Formula, Space group, System, Method, Remark, Result
pristine GaAs(110) after adsorption of 2.2 HCl/nm², -, cell area 1.35 nm², r2SCAN+rVV10, from a provisional projection, "initial mean ICOHP of intact Ga–As backbonds, surface Ga later bonded to 1 added Cl -5.45 eV; ⟨ICOHP⟩ of intact Ga–As backbonds, after modification, surface Ga with 1 added Cl -4.88 eV"
cleavage of the Si–O bond by aqueous OH⁻ in the Si(OSiH3)(OH)2-OSiH3 cluster model of SiO2, -, "4 extra explicit H2O, [etchant] = 1 M, associative pathway", LC-ωPBE-D3(BJ)/SMD//B3LYP-D4, this method missed its lab check, "ΔG‡(25 °C, largest rise from reactants or any earlier minimum) 69.9 kJ mol⁻¹; decadic logarithm of the Eyring–Polanyi rate per bond in s⁻¹ at 25 °C with etchant at 1 mol dm⁻³ 0.6"
clean m-HfO2(001), -, "C atom (in C4H10Al; bonded to 2 H, C and Al, and to Hf of the surface) of reacted AlEt3 (split into C4H10Al (on Hf and O) and C2H5 (on Hf)), coverage = 0.95/nm2", HSE06 ΔSCF on r2SCAN+rVV10 geometries, "its lab check passed, but had no case like this; the surface is metastable, as it has a lower form; other products may be lower", "C 1s core-level binding energy (CLBE, from the surface's pre-adsorption vacuum level, aligned to one measured peak) 288.91 eV"
reaction Co(iPr-dad)2(g) + 2 SiH3Cl(g) → CoSi2(s) + 2 iPr-dad(g) + 2 H2(g) + 2 HCl(g), -, "iPr-dad: 1,4-diisopropyl-1,4-diazabutadiene", RPBE//rev-vdW-DF2, "this method missed its lab check, putting depositions too far uphill", electronic reaction energy ΔE_r -0.32 eV; Gibbs free energy of reaction at 200 °C and 1 bar partial pressure of each gas -2.38 eV; Gibbs free energy of reaction at 300 °C and 1 bar partial pressure of each gas -2.78 eV; Gibbs free energy of reaction at 400 °C and 1 bar partial pressure of each gas -3.17 eV
ZnO (zinc oxide), -, "copper–gallium defect pair (CuZn–GaZn), charge 0, atom: Ga with 4 O at 1.83 to 1.89 Å, part of the defect", PBEsol ΔSCF on r2SCAN geometries, "such values missed their lab check, which had only other elements", Ga 2p BE shift referenced to the gallium-on-zinc defect with charge +1 -0.56 eV
rutile tin dioxide, P4_2/mnm, "nitrogen incorporated on the oxygen sublattice (NO), total spin moment of 2 μB in the +3 charge state and 1 μB in the +2 charge state", HISS, it has rearranged away from the named sites; one charge is never the lowest (negative U); this method missed its lab check, (3+/2+) level relative to the valence band maximum 1.34 eV; (3+/2+) level's depth below the conduction band minimum 2.71 eV
wurtzite AlN, P63mc, "C on N's site next to Sc on Al's site, charge 0, spin 1/2, about C3v symmetry, nucleus: C with 3 Al at 1.94 to 1.95 Å and 1 Sc at 2.12 Å, part of the defect and with the most spin", DFT-HSE06, -, ¹³C hyperfine tensor eigenvalue with the smallest absolute value -23.9 MHz; ¹³C hyperfine tensor eigenvalue with the second-largest absolute value -23.9 MHz; ¹³C hyperfine tensor eigenvalue with the largest absolute value 160 MHz; core-polarization contribution to the ¹³C isotropic hyperfine coupling constant -68.8 MHz
amorphous In-Zn mixed oxide with a molar In-to-Zn ratio of 5:1, -, "In atom (with a share of the trapped electrons; neighbours O at 2.13, 2.27, 2.31, 2.34 and 2.49 Å; nearest metal Zn at 2.78 Å; 1.79 Å from the defect) at an O vacancy with one H 2.3 Å away (charge -1; as H on metal; the missing O was bonded to 1 In and 2 Zn; the metals nearest to the vacant site are Zn at 1.5 Å, Zn at 1.6 Å, In at 1.8 Å, In at 3.0 Å and In at 3.7 Å)", LAK on r2SCAN geometries, "such values missed their lab check, which had only other elements; a learned potential made the glass; it may ionize in a larger cell; metals trap two of the electrons, and in HSE06 such forms are almost never as stable as charge +1", nuclear quadrupole interaction constant C_Q(¹¹⁵In) -320 MHz; EFG tensor asymmetry 0.20
amorphous Ga-Zn mixed oxide with a molar Ga-to-Zn ratio of 2:1, -, "Ga atom (bonded to 4 O; 3.77 Å from the defect) at an O vacancy (charge +2; the missing O was bonded to 3 Ga; nearest metals Ga at 1.9 Å, Ga at 1.9 Å, Ga at 2.1 Å, Ga at 3.2 Å and Zn at 3.5 Å)", LAK on r2SCAN geometries, such values missed their lab check; a learned potential made the glass; includes a lasting rearrangement of the glass, gallium-71 quadrupolar coupling C_Q -10.8 MHz
rhombohedral bismuth selenide, R-3m, "boron incorporated on the selenium sublattice (BSe), site 3a, first shell 6 × Bi at 3.07 Å on average, in the dopant's best-case growth limit, with B at -0.02 eV and Se at -0.73 eV versus their elemental reference phases", r2SCAN+rVV10 with HSE06 band edges, an unsure finite-size correction; not checked against measurements, energy of formation for net charge +5 with the electron chemical potential at the VBM 0.48 eV; E_form (E_F at midgap) 2.50 eV
amorphous Si3N4 with surface NH2 (4.3 nm⁻²) and NH (4.3 nm⁻²), -, "band of the symmetric N-H stretch of weakly hydrogen-bonded NH2 bonded to Si (one mode per cell) at the reacting site after the step N-H* + SiMe3(NMe2) → N-SiMe3* + HNMe2, simulation cell of 1.2 nm²", DFT-PBEsol, "such values missed their lab check in r2SCAN+rVV10; one small patch, and a learned potential made the glass; the product may have lower forms", harmonic vibrational frequency 3305 cm⁻¹
interstitial molecular O2 in amorphous gallium zinc oxide (Ga:Zn = 1:5), -, -, DFT-HSE06, a learned potential made the glass; not checked against measurements; it may sooner change its charge at most sites; a lower hop is often missed; one hop doesn't show how mobile it is, standard deviation across sites next to voids of the minimum single-jump diffusion barrier of O2 (q = 0) 0.48 eV
diamond(111) with each topmost C atom bonded to one H atom, -, "band of the C-H stretch of CH bonded to three C (the lower in wavenumber of 2 such; one mode per cell) at the reacting site after the step C-H* + Hf(NMe2)4 → C-Hf(NMe2)3* + HNMe2, simulation cell of 0.9 nm²", rev-vdW-DF2, the product may have lower forms, harmonic vibrational frequency 2771 cm⁻¹
bare Mo(110), -, "loss peak (mostly the wag of CH2 bonded to C and three Mo) in the infrared difference spectrum (after less before, reacting groups only, field normal to the surface, 20 cm-1 line width) of the step Et* → CH2=CH2* + H* (earlier: Et is adsorbed alone), 1.1 nm² cell", r2SCAN+rVV10, not checked against measurements; the product may have lower forms, "magnitude of the negative IR difference peak per cell, as the intensity of one line of equal height 1.4 km/mol"
gas-phase dissociative electron attachment e⁻ + NbF5(NHMe2) → NbF4(NHMe2) + F⁻, -, -, B2GP-PLYP-D3(BJ)//ωB97X-D3(BJ), not checked against measurements, "E_th (thermochemical, 0 K) 2.11 eV"
zinc-blende silicon carbide, -, "boron incorporated on the carbon sublattice (BC), total spin moment of 2 μB in the +1 charge state and 1 μB in the 0 charge state", DD-r2SCAN, -, "generalized coordinate change ΔQ, charge states +1/0 0.80 amu^½ Å; largest single-atom relaxation between charge states +1 and 0 0.08 Å"